Simulation summary

crystal  case  theory  remark  ¹⁷O QCC (C_Q) [MHz]
amorphous InGaZnO4 cooled from the melt at 3 K/ps  O atom (bonded to 2 Ga and 2 Zn; 3.39 Å from the defect) at interstitial H (charge -1; as a hydroxyl; nearest metals Ga at 2.4 Å, Zn at 2.5 Å, Zn at 2.6 Å, In at 2.7 Å and In at 2.8 Å)  HSE06 on r2SCAN geometries  such values missed their lab check; a learned potential made the glass; metals trap two of the electrons, and in HSE06 such forms are almost never as stable as charge +1; includes a lasting rearrangement of the glass  2.64